Calculated properties

NiPtCu12 (P-1, triclinic) was studied in HSE06, where its electronic density of states near the Fermi level (within about 0.4 eV) equals 0.270 states/eV per atom.
TiNi6Sb (P4/mmm, tetragonal) was studied in PBEsol (remark: without LO-TO splitting), where its top zone-centre optical mode equals 289 1/cm.